First-principles data

NaAg$_{3}$ZrSe$_{4}$ (P$\bar{4}$3m, #215) (+1% biaxial strain in the (111) plane) was studied in M08-HX, where its calculated lowest direct band-gap energy E$_{dir}$ equals 4.929 eV.